HSE06 (relaxed in HSE06) predicts that F_O in amorphous In-Ga-Zn-O (In:Ga:Zn = 2:3:1) (O site originally coordinated by two Ga at 1.95 and 2.12 Å and two In at 2.13 and 2.30 Å) (remark: a learned potential made the glass; not checked against measurements; one site in one model) has a reaction energy of filling the O vacancy (negative if favourable) (from ½F2, charge 0 when empty and +1 when filled, Fermi level at the conduction band minimum) of -4.49 eV and a reaction energy of filling the O vacancy (negative if favourable) (from ½F2, charge +2 when empty and +1 when filled, Fermi level at the conduction band minimum) of -4.90 eV.

HSE06 (relaxed in HSE06) gives the N_O defect in amorphous InGaZnO$_4$ (first shell of the O site before the defect is introduced: Ga at 1.83 Å, In at 2.11, 2.18 and 2.27 Å) (remark: a learned potential made the glass; not checked against measurements, and a related check on crystals missed; one site in one model) a reaction energy of filling the O vacancy (negative if favourable) (from ½N2, charge 0 when empty and -1 when filled, Fermi level at the conduction band minimum) of 0.09 eV and a reaction energy of filling the O vacancy (negative if favourable) (from ½N2, charge +2 when empty and -1 when filled, Fermi level at the conduction band minimum) of -0.59 eV.

HSE06 gives the F-for-O substitution in amorphous In-Ga oxide with 1 In to every 1 Ga (at the oxygen site whose three bonds to gallium measured 1.85, 1.88 and 2.04 Å before defect formation) (remark: a learned potential made the glass; not checked against measurements; one site in one model; includes a lasting rearrangement of the glass) a reaction energy of filling the O vacancy (negative if favourable) (from ½F2, charge 0 when empty and +1 when filled, Fermi level at the conduction band minimum) of -4.72 eV and a reaction energy of filling the O vacancy (negative if favourable) (from ½F2, charge +2 when empty and +1 when filled, Fermi level at the conduction band minimum) of -4.49 eV.

HSE06 predicts that F on O's site in amorphous In-Ga-Zn oxide (In:Ga:Zn = 2:1:1) (at an O site originally bonded to Ga at 1.86 Å, Ga at 1.90 Å, In at 2.05 Å) (remark: a learned potential made the glass; not checked against measurements; one site in one model) has a reaction energy of filling the O vacancy (negative if favourable) (from ½F2, charge 0 when empty and +1 when filled, Fermi level at the conduction band minimum) of -4.28 eV and a reaction energy of filling the O vacancy (negative if favourable) (from ½F2, charge +2 when empty and +1 when filled, Fermi level at the conduction band minimum) of -4.24 eV.

HSE06 (relaxed in HSE06) gives N on O's site in amorphous In-Ga-Zn oxide (In:Ga:Zn = 1:3:2) (at an O site originally bonded to Ga at 1.85 Å, In at 2.06 Å, In at 2.12 Å, Zn at 2.47 Å) (remark: a learned potential made the glass; not checked against measurements, and a related check on crystals missed; one site in one model) a reaction energy of filling the O vacancy (negative if favourable) (from ½N2, charge 0 when empty and -1 when filled, Fermi level at the conduction band minimum) of 0.23 eV and a reaction energy of filling the O vacancy (negative if favourable) (from ½N2, charge +2 when empty and -1 when filled, Fermi level at the conduction band minimum) of -1.02 eV.

r2SCAN gives N_O in amorphous In-Ga-Zn-O (In:Ga:Zn = 1:1:4) (O site originally coordinated by two Zn at 1.97 and 1.97 Å and two In at 2.08 and 2.48 Å) (remark: a learned potential made the glass; not checked against measurements, and a related check on crystals missed; one site in one model) a reaction energy of filling the O vacancy (negative if favourable) (from ½N2, charge 0 when empty and -1 when filled, Fermi level at the conduction band minimum) of 0.97 eV and a reaction energy of filling the O vacancy (negative if favourable) (from ½N2, charge +2 when empty and -1 when filled, Fermi level at the conduction band minimum) of 1.21 eV.

DD-PBE0 gives the F-for-O substitution in amorphous Ga-Zn oxide with 2 Ga to every 1 Zn (at the oxygen site whose three bonds to gallium measured 1.84, 1.86 and 1.89 Å before defect formation) (remark: a learned potential made the glass; not checked against measurements; one site in one model) a reaction energy of filling the O vacancy (negative if favourable) (from ½F2, charge 0 when empty and +1 when filled, Fermi level at the conduction band minimum) of -3.44 eV and a reaction energy of filling the O vacancy (negative if favourable) (from ½F2, charge +2 when empty and +1 when filled, Fermi level at the conduction band minimum) of -5.71 eV.

HISS predicts that F on O's site in amorphous Ga-Zn oxide (Ga:Zn = 1:2) (at an O site originally bonded to Zn at 1.95 Å, Zn at 1.97 Å, Zn at 2.00 Å, Zn at 2.02 Å) (remark: a learned potential made the glass; not checked against measurements; one site in one model) has a reaction energy of filling the O vacancy (negative if favourable) (from ½F2, charge 0 when empty and +1 when filled, Fermi level at the conduction band minimum) of -4.59 eV and a reaction energy of filling the O vacancy (negative if favourable) (from ½F2, charge +2 when empty and +1 when filled, Fermi level at the conduction band minimum) of -5.82 eV.

HSE06 predicts that F on O's site in amorphous In2O3 (mean over 7 sites with 4 In around the replaced O) (remark: a learned potential made the glass; not checked against measurements; the sites that gave a value needn't be typical) has a reaction energy of filling the O vacancy (negative if favourable) (from ½F2, charge +2 when empty and +1 when filled, Fermi level at the conduction band minimum) of -3.94 eV.

HISS gives Cl_O in amorphous In-Ga-Zn-O (In:Ga:Zn = 2:1:2) (first shell of the O site before the defect is introduced: Zn at 2.01 Å, In at 2.08, 2.19 and 2.24 Å) (remark: a learned potential made the glass; not checked against measurements; one site in one model) a reaction energy of filling the O vacancy (negative if favourable) (from ½Cl2, charge 0 when empty and +1 when filled, Fermi level at the conduction band minimum) of -1.24 eV and a reaction energy of filling the O vacancy (negative if favourable) (from ½Cl2, charge +2 when empty and +1 when filled, Fermi level at the conduction band minimum) of -3.21 eV.

HSE06 (relaxed in HSE06) predicts that N on O's site in amorphous In-Zn oxide (In:Zn = 1:1) (at an O site originally bonded to Zn at 1.97 Å, Zn at 1.98 Å, Zn at 2.02 Å, In at 2.21 Å) (remark: a learned potential made the glass; not checked against measurements, and a related check on crystals missed; one site in one model) has a reaction energy of filling the O vacancy (negative if favourable) (from ½N2, charge 0 when empty and -1 when filled, Fermi level at the conduction band minimum) of 0.37 eV and a reaction energy of filling the O vacancy (negative if favourable) (from ½N2, charge +2 when empty and -1 when filled, Fermi level at the conduction band minimum) of 1.25 eV.

HSE06 (relaxed in HSE06) predicts that F_O in amorphous In-Ga-Zn-O (In:Ga:Zn = 1:4:1) (site-averaged) (remark: a learned potential made the glass; not checked against measurements) has a reaction energy of filling the O vacancy (negative if favourable) (from ½F2, charge 0 when empty and +1 when filled, Fermi level at the conduction band minimum) of -4.15 eV and a reaction energy of filling the O vacancy (negative if favourable) (from ½F2, charge +2 when empty and +1 when filled, Fermi level at the conduction band minimum) of -4.84 eV.

HSE06 (relaxed in HSE06) gives the F_O defect in amorphous Ga$_2$O$_3$ (at the oxygen site whose three bonds to gallium measured 1.81, 1.87 and 1.92 Å before defect formation) (remark: a learned potential made the glass; not checked against measurements; one site in one model) a reaction energy of filling the O vacancy (negative if favourable) (from ½F2, charge 0 when empty and +1 when filled, Fermi level at the conduction band minimum) of -3.56 eV and a reaction energy of filling the O vacancy (negative if favourable) (from ½F2, charge +2 when empty and +1 when filled, Fermi level at the conduction band minimum) of -4.75 eV.

DD-PBE0 predicts that F on O's site in amorphous In-Ga-Zn oxide (In:Ga:Zn = 1:3:6) (at an O site originally bonded to Ga at 1.82 Å, Zn at 1.87 Å, Zn at 1.94 Å) (remark: a learned potential made the glass; not checked against measurements; one site in one model) has a reaction energy of filling the O vacancy (negative if favourable) (from ½F2, charge 0 when empty and +1 when filled, Fermi level at the conduction band minimum) of -3.17 eV and a reaction energy of filling the O vacancy (negative if favourable) (from ½F2, charge +2 when empty and +1 when filled, Fermi level at the conduction band minimum) of -5.24 eV.

HISS gives Cl on O's site in amorphous In-Zn oxide (In:Zn = 2:1) (at an O site originally bonded to In at 2.05 Å, In at 2.10 Å, In at 2.20 Å, In at 2.34 Å) (remark: a learned potential made the glass; not checked against measurements; one site in one model; includes a lasting rearrangement of the glass) a reaction energy of filling the O vacancy (negative if favourable) (from ½Cl2, charge 0 when empty and +1 when filled, Fermi level at the conduction band minimum) of -2.37 eV and a reaction energy of filling the O vacancy (negative if favourable) (from ½Cl2, charge +2 when empty and +1 when filled, Fermi level at the conduction band minimum) of -1.04 eV.

HISS predicts that the Cl-for-O substitution in amorphous In-Zn oxide with 1 In to every 2 Zn (O site originally coordinated by two Zn at 1.96 and 2.03 Å and two In at 2.06 and 2.46 Å) (remark: a learned potential made the glass; not checked against measurements; one site in one model; a lower form of another sort isn't counted) has a reaction energy of filling the O vacancy (negative if favourable) (from ½Cl2, charge 0 when empty and +1 when filled, Fermi level at the conduction band minimum) of -1.34 eV and a reaction energy of filling the O vacancy (negative if favourable) (from ½Cl2, charge +2 when empty and +1 when filled, Fermi level at the conduction band minimum) of -3.92 eV.

HSE06 (relaxed in HSE06) gives Cl_O in amorphous In-Ga-Zn-O (In:Ga:Zn = 3:1:1) (oxygen site, original nearest neighbors: Ga 1.83 Å, In 2.07 Å, In 2.20 Å) (remark: a learned potential made the glass; not checked against measurements; one site in one model) a reaction energy of filling the O vacancy (negative if favourable) (from ½Cl2, charge 0 when empty and +1 when filled, Fermi level at the conduction band minimum) of -1.14 eV and a reaction energy of filling the O vacancy (negative if favourable) (from ½Cl2, charge +2 when empty and +1 when filled, Fermi level at the conduction band minimum) of -1.31 eV.

DD-PBE0 gives the N-for-O substitution in amorphous In-Ga oxide with 3 In to every 1 Ga (site: O, original bonds: O–Ga 1.84 Å, O–Ga 1.88 Å, O–In 2.18 Å) (remark: a learned potential made the glass; not checked against measurements, and a related check on crystals missed; one site in one model) a reaction energy of filling the O vacancy (negative if favourable) (from ½N2, charge 0 when empty and -1 when filled, Fermi level at the conduction band minimum) of -0.13 eV and a reaction energy of filling the O vacancy (negative if favourable) (from ½N2, charge +2 when empty and -1 when filled, Fermi level at the conduction band minimum) of -0.54 eV.